Computed values

crystal & symmetry & theory & remark & net magnetic moment [μB per atom] \\
\hline
Cs4Mo3O10(OH)2 & P1 & r²SCAN & - & 0.00 \\
Pa3Ta & Pm-3m, #221 & GGA-PBE & - & 0.00 \\
Ag2PdO2 & Immm, #71 & r2SCAN+rVV10 & - & 0.00 \\
Ca4GeN4 & P-43n & r²SCAN & - & 0.00 \\
LaRu3B2 & P6/mmm, #191 & r²SCAN & - & 0.00 \\
ThOCl2 & R3m, #160 & r2SCAN+rVV10 & - & 0.00 \\
LaPtGeSi2 & I4mm, #107 & r²SCAN & - & 0.00 \\
Pb2(BO3)Br & P321, #150 & r2SCAN+rVV10 & - & 0.00 \\
germanium(IV) sulfate (Ge(SO4)2) & P-3, #147 & r2SCAN+D4 & - & 0.00 \\
NbRe & Pm-3m, #221 & GGA-PBE & - & 0.00 \\
Zr3AlC2 MAX phase & - & GGA-PBEsol & - & 0.00 \\
CaRh2Si2 & I4/mmm, #139 & r2SCAN+rVV10 & - & 0.00 \\
La2MgNi2 & P4/mbm, #127 & r²SCAN & - & 0.00 \\
Eu2SeF2 & I4/mmm, #139 & r²SCAN & the magnetic order is undecided & 2.80 \\
RuIr & Pmma, #51 & r²SCAN & - & 0.00 \\
NaInO2 & I41/amd & r²SCAN & - & 0.00 \\
Sr2NbMo3P4 & P42/mcm, #132 & GGA-PBE & - & 0.00 \\
RhTeI & Pmmn & r2SCAN+rVV10 & - & 0.00 \\
LaNiGaGe & Cmcm & LDA & - & 0.00 \\
ThUAl6 & P-6m2, #187 & GGA-PBE & - & 0.00 \\
RhOF & Pmn21, #31 & r²SCAN & - & 0.00 \\
LiZrTe2 & P-3m1 & r2SCAN+rVV10 & - & 0.00 \\
HoIr2Si2 & P4/nmm & r²SCAN & 4f moments left out & 0.00 \\
Rb2PoI6 & Fm-3m, #225 & r2SCAN+rVV10 & - & 0.00 \\
Cd2Nb2O7 & Fd-3m & r2SCAN+rVV10 & - & 0.00 \\
CaBe2As2 & I4/mmm & r2SCAN+rVV10 & - & 0.00 \\
NiPdO4 & P2/m, #10 & r2SCAN+rVV10 & - & 0.00 \\
Os2TiSi & Fm-3m & r²SCAN & - & 0.00 \\
Zr2Rh2Pb & P4/mbm & r²SCAN & - & 0.00 \\
BaSeS & P4/mmm, #123 & r2SCAN+rVV10 & - & 0.00 \\
cesium metatitanate (Cs2TiO3) & Cmcm, #63 & r²SCAN & - & 0.00 \\
BaNi2B2C & I4/mmm, #139 & r²SCAN & - & 0.02 \\